First-principles data

Calculations on the (11-20) surface of RhAl3 in P63/mmc (10.6 Å film) with r2SCAN+D3(BJ) yield a DOS within ~0.2 eV of EF of 0.249 states/eV per atom.